Q: What does r2SCAN meta-GGA give for CrNi<sub>15</sub>Sb<sub>4</sub> in P4/mmm?
A: The chromium 3d occupation number per atom is 5.1, the chromium 3d band centre (filled states only, Fermi level at zero) is -2.27 eV, the nickel 3d occupation number per atom is 8.9, the nickel 3d band centre (filled states only, Fermi level at zero) is -2.05 eV, the antimony 5s occupation number per atom is 1.6 and the antimony 5s band centre (filled states only, Fermi level at zero) is -11.11 eV.